oxygen vacancy (V_O) close to the interface between amorphous HfO2 and amorphous In3GaZn2O8, 6.3 Å into the amorphous In3GaZn2O8 from interface 2, total charge 0, reaction: the O vacancy + H2 → 2 H on its cations
functional: DFT (r2SCAN)
remark: one path at one site in one model; may include a change elsewhere in the stack; not checked against measurements
E_a (forward): 0.67 eV
E_a,rev: 1.02 eV
ΔE_rxn: -0.35 eV

vacant O site near the boundary between HfO2/SiO2 and a Si0.5Ge0.5(001) layer constrained to the in-plane Si lattice constant, 0.3 Å into the Si0.5Ge0.5 from interface 1, the upper (001) face of Si0.5Ge0.5 against SiO2, total charge 0, reaction: Si-Si + H2 → Si-H + H-Si
functional: hybrid DFT (HSE06)
remark: one path at one site in one model; not checked against measurements
E_a (forward): 2.42 eV
E_a,rev: 1.59 eV
ΔE_rxn: 0.83 eV

Si dangling bond (three C back bonds) near the interface of SiO2 with the polar faces of 4H-SiC, 0.8 Å into the 4H-SiC from interface 1, the Si face, (0001), of 4H-SiC against SiO2, total charge 0, reaction: Si-H → H in one of that atom's back bonds
functional: hybrid DFT (HSE06)
remark: one path at one site in one model; this method missed its lab check
E_a (forward): 3.36 eV
E_a,rev: 0.23 eV
ΔE_rxn: 3.13 eV

SiO2 on Si(001) (model 3), Si dangling bond (backed by three Si, a model of the Pb1 centre) near the interface, 1.0 Å into the Si from interface 1, total charge 0, reaction: Si-H → bare Si + H in a nearby bond
functional: HISS
remark: one path at one site in one model; the same calculation in HSE06 missed its lab check
E_a (forward): 2.87 eV
E_a,rev: 0.66 eV
ΔE_rxn: 2.21 eV

N dangling bond (backed by two Si) near the interface of Si3N4 on Si(001), 0.1 Å into the amorphous Si3N4 from interface 1, total charge 0, reaction: N• + H2 → N-H + H
functional: RPBE
remark: one path at one site in one model; the released atom ends up bonded, not free; a carrier stays in the bands, so the reacting atoms have another charge; not checked against measurements
E_a (forward): 0.52 eV
E_a,rev: 1.23 eV
ΔE_rxn: -0.71 eV

an N dangling bond (backed by two Ga and one Al) near the interface of Si3N4 on the polar faces of Al0.25Ga0.75N, 1.0 Å into the Al0.25Ga0.75N from interface 2, the N face, (000-1), of Al0.25Ga0.75N against Si3N4, total charge +1, reaction: N-H + H on an anion → bare N + H2
functional: HISS
remark: one path at one site in one model; the bonds that change differ from those named; the H2 is bound to the site; a doubtful saddle; no saddle lies above both ends; more than one step, with one saddle converged; the path dips below its start; a lower spin state wasn't relaxed; not checked against measurements
E_a (forward): 5.09 eV

regular gallium-oxygen bond near the interface of amorphous HfO2 on amorphous InGa3Zn2O8, 2.2 Å into the amorphous InGa3Zn2O8 from interface 1, total charge 0, reaction: Ga-O + H2O → Ga-OH + H-O
functional: DFT (r2SCAN)
remark: one path at one site in one model; may include a change elsewhere in the stack; not checked against measurements
E_a (forward): 0.55 eV
E_a,rev: 0.54 eV
ΔE_rxn: 0.01 eV

As dangling bond with two Ga and one Al back bonds near the interface between Al2O3 and As-terminated GaAs(001), 1.0 Å into the GaAs from interface 2, the lower As-terminated (001) face of GaAs against Al2O3, total charge 0, reaction: among the atoms of As• + HF, a step that breaks As-H and Al-F and forms As-H and Al-F
functional: HISS
remark: one path at one site in one model; a more direct path may be much lower; the dangling bond's spin starts on another atom; an end point may not be fully relaxed; more than one step, with one saddle converged; not checked against measurements
E_a (forward): 1.92 eV
E_a,rev: 0.76 eV

a Ga dangling bond (backed by two As and one O) near the interface of Al2O3 on cation-terminated In0.5Ga0.5As(001), 0.5 Å into the In0.5Ga0.5As from interface 1, the upper cation-terminated (001) face of In0.5Ga0.5As against Al2O3, total charge 0, reaction: Ga• + H2O → Ga-OH + H
functional: r2SCAN+rVV10
remark: one path at one site in one model; the released atom ends up bonded, not free; the reactants have a lower arrangement; not checked against measurements
E_a (forward): 0.94 eV

Si dangling bond bonded to two Si atoms and one O atom near the SiO2/strained Si0.75Ge0.25(001) interface, Si0.75Ge0.25 at the in-plane lattice constant of Si, 0.7 Å into the Si0.75Ge0.25 from interface 2, total charge 0, reaction: Si-H + HF → Si-F + H2
functional: HISS
remark: one path at one site in one model; an end point may not be fully relaxed; not checked against measurements
E_a (forward): 1.45 eV

dangling bond on a silicon atom with two nitrogen and one oxygen nearest neighbors, in the vicinity of the Si2N2O/Si(001) interface, 3.4 Å into the amorphous Si2N2O from interface 2, total charge 0, reaction: Si-H → bare Si + H on a nearby anion
functional: HISS
remark: one path at one site in one model; a route with other bond changes is lower; not checked against measurements
E_a (forward): 3.27 eV
E_a,rev: 0.39 eV

regular silicon-oxygen bond near the interface of amorphous SiO2 on amorphous InGaZnO4, 0.1 Å into the amorphous InGaZnO4 from interface 2, total charge 0, reaction: Si-O + H2 → Si-H + H-O
functional: r2SCAN+rVV10
remark: one path at one site in one model; an end point may not be fully relaxed; more than one step, with one saddle converged; the path dips below its start; not checked against measurements
E_a (forward): 1.80 eV

regular indium-oxygen bond near the interface of amorphous Al2O3 on amorphous InGaZnO4, 2.0 Å into the amorphous InGaZnO4 from interface 1, total charge 0, reaction: In-O + NH3 → In-NH2 + H-O
functional: HISS
remark: one path at one site in one model; the bonds that change differ from those named; an end point may not be fully relaxed; more than one step, with one saddle converged; not checked against measurements
E_a (forward): 0.93 eV

threefold-coordinated Si atom bonded to two Si and one O, close to the interface of HfO2/SiO2 on Si(001), 0.5 Å into the Si from interface 4, the lower (001) face of Si against SiO2, total charge 0, reaction: Si-H + H2O → Si-OH + H2
functional: HISS
remark: one path at one site in one model; the molecule starts bonded to another atom; not checked against measurements
E_a (forward): 2.60 eV

a Ge dangling bond (backed by three Ge) near the interface of GeO2 on Ge(001), 0.9 Å into the Ge from interface 1, total charge 0, reaction: Ge• + H2 → Ge-H + H
functional: DFT (r2SCAN)
remark: one path at one site in one model; not checked against measurements
E_a (forward): 1.47 eV

threefold-coordinated Si atom bonded to two Ge and one Si close to the interface between a HfO2/SiO2 bilayer and Si0.75Ge0.25(001) epitaxially strained to Si, 0.6 Å into the Si0.75Ge0.25 from interface 4, the lower (001) face of Si0.75Ge0.25 against SiO2, total charge 0, reaction: Si-H → bare Si + H on a nearby anion
functional: DFT (r2SCAN)
remark: one path at one site in one model; the same calculation in HSE06 missed its lab check
E_a (forward): 2.32 eV